First-principles data

Calculations on Ir incorporated on the Al sublattice (Ir_Al) in sapphire (Al2O3) (charge +2, spin 1, about C1 symmetry, nucleus: O with 3 Al at 1.93 to 2.11 Å and 1 Ir at 1.94 Å, 1.94 Å from the atom with the most spin) with HSE yield an atomic p spin population ρ_p (PAW sphere) of 0.073 electrons.